According to B3LYP-D4/C-PCM, the wet-etch step in which HCl in water breaks the Ge-O bond of the GeO2 cluster model GeCl3-OGeH3 (with 3 extra water molecules treated explicitly, 1 mol L⁻¹ preassembled etchant, via an associative pathway) (remark: this method missed its lab check) has an increase in Gibbs energy at 25 °C across the pair of points setting the barrier in ωB97M-V of 55.0 kJ/mol.
According to HSE06 on r2SCAN geometries, 4H-SiC (P63mc) with Sb on 2.08% of the C sites (1.0×10²¹ cm⁻³) (periodic array of neutral dopants, site beside 4 Si (hexagonal), at the undoped r2SCAN lattice, site symmetry 3m, no spin-orbit coupling) (remark: not checked against measurements; another form is close in energy, and other methods may prefer it) has a Fermi level relative to the conduction band minimum of the undoped host at the same electron concentration with a jellium background of 0.334 eV.
At the optB88-vdW//rev-vdW-DF2 level, the decomposition CNH* → CN* + H* over Al-terminated γ-TiAl(110) (remark: not checked against measurements) shows a surface reaction energy ΔE, each adsorbate in its own cell of -0.44 eV.
At the PBE0-D3(BJ)/SMD//B3LYP-D4 with no outer waters level, the aqueous conversion of [Ni(NH3)3(OH)(H2O)2]⁺ (octahedral, triplet) to [Ni(NH3)3(OH)(H2O)]⁺ (square pyramidal, triplet) (mass-balanced with liquid-phase water) (remark: not checked against measurements) shows a Gibbs energy change under standard-state conditions at 25 °C of 0.0 kJ/mol.
At the rev-vdW-DF2//r2SCAN+rVV10 level, RuO4 adsorbed on a full inhibitor layer of CF3COOH (bound by CF3COOH → C2O2F3* + ½ H2; 5.6 per nm²) on TiN(100) (clean surface) (lateral cell area: 1.78 nm²) (remark: not checked against measurements; its electronic state is in doubt) shows an adsorption energy for molecular (undissociated) adsorption, negative if favourable of -0.18 eV.
At the rev-vdW-DF2 level, RuH(PF2)(PF3)(ads) → Ru(PF2)(PF3)(ads) + H(ads) on the Ru(0001) surface shows a length of the breaking Ru-H bond in the transition state of 2.51 Å, a ν‡ (magnitude of the imaginary frequency, fixed slab) of 300 1/cm, a net charge on the adsorbate at the saddle point (Bader partitioning) of -0.41 e and a zero-point energy contribution to the forward activation barrier of -0.06 eV.
According to r2SCAN molecular dynamics, the recoil ejection of O from the surface of a-SiO2 with 1.4 free OH/nm² (single trajectory, O bonded to 2 Si atoms of the slab and 0.64 Å lower than the highest atom, given 11.25 eV of kinetic energy along the outward normal, 1.45 nm² supercell, T = 0 K) (remark: a learned potential made the glass) has a kinetic energy of O along the surface normal at t = 4.75 fs of 9.32 eV, a kinetic energy of O along the surface normal at t = 10.37 fs of 5.53 eV, a kinetic energy of O along the surface normal at t = 18.17 fs of 2.36 eV, a kinetic energy of O along the surface normal at t = 27.17 fs of 1.51 eV, a kinetic energy of O along the surface normal at t = 40.67 fs of 0.92 eV and a kinetic energy of O along the surface normal at t = 57.17 fs of 0.66 eV.
According to r2SCAN on HSE06 geometries, C_O in monoclinic HfO2 (charge +1, spin 1/2, on the O site with 3 Hf at a mean 2.08 Å, about C1 symmetry, nucleus: C with 1 O at 1.46 Å and 2 Hf at 2.14 to 2.20 Å, part of the defect and with the most spin) (remark: in a test radical the isotropic part was over 25% off the all-electron value) has an isotropic HFCC for ¹³C of 160 MHz and a b(¹³C) (where A∥ = a + 2b) of 66.5 MHz.
At the ωB97M-V//ωB97X-D3(BJ) level, the gas-phase electron-impact dissociative ionization SiCl2(PH3) + e⁻ → PH3⁺ + SiCl2 + 2e⁻ (remark: not checked against measurements) shows a thermochemical threshold at 0 K of 10.10 eV.
At the HSE06 level, H interstitial in amorphous In-Ga-Zn-O (In:Ga:Zn = 5:1:3) (remark: a learned potential made the glass; probably too shallow; leaves out levels buried in the valence band) shows a standard deviation over sites of the occupied Kohn-Sham level of H, charge -1 of 0.22 eV.
According to rev-vdW-DF2, the reaction Rh(C2H4)2(acac)(g) + 43/2 O3(g) → Rh(s) + 7 CO2(g) + 2 CO(g) + 43/2 O2(g) + 15/2 H2O(g) (acac: acetylacetonate) (remark: this method missed its lab check, putting depositions too far uphill) has a ΔE_elec of reaction of -71.07 eV, a reaction free energy at 200 °C with each gas at 1 bar of -81.65 eV, a reaction free energy at 300 °C with each gas at 1 bar of -83.90 eV and a reaction free energy at 400 °C with each gas at 1 bar of -86.09 eV.
According to DD-r2SCAN, the Cl_O–H_i center in alpha-Al2O3 (global-minimum configuration found for each charge state) (remark: not checked against measurements) has a defect relaxation volume for q = 0 of 16.1 Å^3, a slope of the defect formation energy versus biaxial strain in the (001) plane (tensile positive) for charge state 0 of -540 meV/%, a dE_f/dε for uniaxial stress ∥ [100] (ε > 0 in tension, q = 0, min. over orientations) of -209 meV/% and a highest slope of formation energy vs. tensile strain among defect orientations, uniaxial stress along [100], charge 0 of -170 meV/%.
According to r2SCAN, amorphous Cu50Ta50 with one Cu atom replaced by Ag (averaged over sites) (remark: not checked against measurements; a learned potential made the glass; only 2 sites gave a value) has a formation energy of the substitutional atom, bulk Ag and Cu references of 0.96 eV.
At the CCSD(T)//ωB97X-D3(BJ) level, gaseous AlCl2(OH) (name: dichloro(hydroxo)aluminium) (remark: not checked against measurements) shows an IE_v of 12.08 eV, an IE_ad of 11.35 eV, an adiabatic electron affinity of 0.90 eV and an anion vertical detachment energy of 2.22 eV.
At the r2SCAN-D4/SMD//B3LYP-D4 level, F⁻-assisted hydrolysis of the Si–O bond in Si(OSiH3)2(OH)-OSiH3 (SiO2 cluster model) in aqueous solution (microsolvated by 3 extra waters, 1 mol/L etchant, associative route) (remark: this method missed its lab check; in ωB97M-V/SMD it lies below a neighboring minimum, so is no barrier from that side) shows a ΔG‡ for H transfer via TS3 measured from the separated reactants at 25 °C of 51.3 kJ/mol.
At the RPBE//rev-vdW-DF2 level, the hexagonal TaSi2 (10-10) surface (P6422) (outer planes as cut: Si/Si2/Ta/Si2 at depths of 0.0/0.7/1.3/2.0 Å) (remark: not checked against measurements) shows a WF of 4.59 eV. As measured, TaSi2 (P6222) has a work function of 4.71 eV (298 K).
According to ωB97M-V/SMD//B3LYP-D4, the aqueous cleavage of the Si-O bond of SiF3-OH by acid hydrolysis with H3O⁺ (3 further explicit waters, etchant at 1 mol/L, associative path) (remark: this method missed its lab check; probably too high, as the hydronium must stay beside the bond) has an electronic energy of the post-reactive complex measured from the reactants at infinite separation of -28.8 kJ/mol.
According to HSE06 on r2SCAN geometries, a Zn atom (bonded to 4 O; to 5 O without the defect; 3.64 Å from the defect) at interstitial H (charge -1; as H on metal; nearest metals Zn at 1.6 Å, Zn at 1.7 Å, In at 2.7 Å, In at 3.4 Å and Ga at 3.6 Å) in a-InGaZnO (In:Ga:Zn = 5:1:6) (remark: such values missed their lab check; a learned potential made the glass; usually not the lowest form at this charge; includes a lasting rearrangement of the glass) has a ⁶⁷Zn quadrupole coupling constant (C_Q) of -25.7 MHz.
According to transition-state theory on rev-vdW-DF2//r2SCAN+rVV10, the reaction PH2* → PH* + H* (decomposition of an adsorbed fragment; the group's H moves to a surface Si atom that is three or more bonds from its site, and its P atom bonds to a surface Si atom that is bonded to its site) at neighbouring atoms of two dimers in one row (Si-PH2 and Si-H) on otherwise clean Si(001)-2×1 (2.36 nm² cell) (remark: r2SCAN+rVV10 missed its lab check on barriers; a state with two lone dangling bonds may have a lower, spin-polarized form; the reference surface isn't in its lowest form) has a log k (base 10, s⁻¹), 400 °C of 8.0, a log k (base 10, s⁻¹), 600 °C of 8.9, a log k (base 10, s⁻¹), 800 °C of 9.5 and a log k (base 10, s⁻¹), 1000 °C of 9.9.
At the ωB97M-V//ωB97X-D3(BJ) level, SO(g) + e⁻ → S⁻(g) + O(g) (remark: not checked against measurements) shows a thermochemical threshold at 0 K of 3.27 eV.
According to r2SCAN+rVV10, individual Al atom on a free-standing 1H-MoSe2 membrane with a hole of one Mo atom and the six Se atoms bonded to it (initial adsorption site, periodic layer of 74 atoms per supercell) has an absolute HOMO level on the vacuum scale, atom side of -5.45 eV and an ε_LUMO relative to E_vac on the atom's side of -5.19 eV.
According to harmonic transition-state theory on rev-vdW-DF2, the reaction of adsorbed Al(CH3)3Cl with adsorbed MoO2Cl to form adsorbed Al(CH3)2Cl and MoO2(CH3)Cl on Mo(110) (remark: this method missed its lab check on barriers; a pose with a barely broken bond is lower; a lower minimum lies just before the saddle; only an estimate, as no saddle converged; further bonds break past the saddle) has a log₁₀(k_1/s⁻¹), forward step, per site with θ = 1 for each adsorbed reactant, T = 200 °C of 8.9, a log₁₀(k_1/s⁻¹), forward step, per site with θ = 1 for each adsorbed reactant, T = 300 °C of 9.2 and a log₁₀(k_1/s⁻¹), forward step, per site with θ = 1 for each adsorbed reactant, T = 400 °C of 9.4.
At the r2SCAN level, an O atom (bonded to 4 In; 3.45 Å from the defect) at interstitial H (charge -1; as a hydroxyl; nearest metals In at 2.8 Å, In at 2.8 Å, In at 2.9 Å, In at 3.0 Å and In at 3.1 Å) in a-InGaZnO (In:Ga:Zn = 2:1:1) (remark: not checked against measurements; a learned potential made the glass; it may ionize in a larger cell; metals trap two of the electrons, and in HSE06 such forms are almost never as stable as charge +1; includes a lasting rearrangement of the glass; without the cell's charged background, about 0.2 eV higher per unit of positive charge; with the core hole its sign may differ) shows an O 1s BE shift (initial state only) vs. mean O BE of the defect-free film of 0.18 eV and a ΔE_B(O 1s, initial state) with respect to the same site in the defect-free cell of 0.03 eV.
At the r2SCAN on PBEsol geometries level, randomly placed Si vacancies in NiSi2 (Fm-3m) (12.1 per 100 lattice sites, or 18% of the Si sites) (remark: not fully relaxed) shows an approx. Ni share of PDOS(E_F) of 73 % and an approx. Si share of PDOS(E_F) of 27 %.
At the r2SCAN level, H trapped at a vacancy in Ag (Fm-3m) (H next to 5 Ag, including the vacancy's formation, H taken from H2 gas) (remark: not checked against measurements) shows an E_sol (no ZPE) of 1.32 eV and an E_sol (with ZPE) of 1.29 eV.
At the optB88-vdW//rev-vdW-DF2 level, iodine loss from adsorbed SiHI3 (SiHI3* → SiHI2* + I*) on the Ni/Si-terminated NiSi(010) slab with bulk axes b < a < c (remark: the same calculation in rev-vdW-DF2 missed its lab check; a reactant or product has no intact minimum) shows a TS energy vs. gas-phase reactant of -2.29 eV.
According to rev-vdW-DF2, the H-elimination step cyclo[CH2CH2CH2CH2CH2CH]* → cyclo[CH2CH2CH2CH2CHCH]* + H* on an Ir(211) slab (remark: not checked against measurements) has a surface reaction energy ΔE, each adsorbate in its own cell of -0.74 eV.
At the CCSD(T)//ωB97X-D3(BJ) level, dissociative ionization of gas-phase CF3CF=CH2 by electron impact to give F⁺ + CF3CCH2 + 2e⁻ (parent molecule: 2,3,3,3-tetrafluoropropene) shows a thermochemical threshold at 0 K of 22.58 eV.
According to PBEsol, K3Au5In (Imma) (r2SCAN structure, axes a < c < b) has a (ρ₀λ)_a, constant mean free path of 27.9 ×10⁻¹⁶ Ω m², a b-axis ρ₀λ figure of merit in the constant-mean-free-path approximation of 43.0 ×10⁻¹⁶ Ω m², a c-axis ρ₀λ figure of merit in the constant-mean-free-path approximation of 46.6 ×10⁻¹⁶ Ω m² and a resistivity × mean free path (constant MFP, based on direction-averaged conductivity) of 37.2 ×10⁻¹⁶ Ω m².
According to harmonic transition-state theory on rev-vdW-DF2, the CH3NH* → CH2NH* + H* step on the Ni-terminated δ-Ni2Si(100) slab (axes b < a < c) (remark: this method missed its lab check on barriers) has a log₁₀ of the forward rate constant k_f (s⁻¹) at 200 °C of 4.3, a log₁₀ of the forward rate constant k_f (s⁻¹) at 300 °C of 5.8, a log₁₀ of the forward rate constant k_f (s⁻¹) at 400 °C of 6.9 and a log10 of the reverse rate coefficient in s⁻¹ per surface site at 300 °C, for unit coverages of the reacting species of 9.4.
According to HSE06, Mn_Ge in Ge (total spin moment of 4 μB in the -1 charge state and 5 μB in the -2 charge state) (remark: such energies were too low in their lab check) has a vertical emission energy for radiative electron capture at charge state -1 of 0.35 eV, an E_abs for electron photoemission to the conduction band from q = -2 (vertical) of 0.46 eV, a vertical optical emission energy, defect to valence band, charge -2 before capture of 0.33 eV and an optical ionization energy (vertical) for hole detrapping from charge -1 of 0.44 eV.
At the ωB97M-V//ωB97X-D3(BJ) level, gaseous IrOCl (name: chlorooxoiridium) (remark: a ground state's spin is unsure) shows an energy of the relaxed anion relative to the anion at the neutral geometry of -0.18 eV.